Computed values

hydroxylated hexagonal La$_2$O$_3$(0001) with a surface OH concentration of 10.0 × 10¹⁴ cm⁻², F atom (bonded to La of the surface; accepting 3 H bonds from O) of reacted F2 (split into 2 × F (on La)), adsorbed at a surface density of 0.83 × 10¹⁴ per cm² by r2SCAN+rVV10 (remark: one of several forms of this termination; the surface is metastable, as it has a lower form; other products may be lower) → bond length F-La (to the surface) 2.36 Å, shortest hydrogen-bond length from H to its acceptor (accepted from O) 1.82 Å, height above the adsorbate-free surface's top heavy atom 0.7 Å